Calculated properties

crystal & symmetry & method & mean Sb–neighbor distance (11 nearest neighbors) [angstrom] \\
\hline
Li12Bi3Sb & Imm2 & PBEsol & 2.899 \\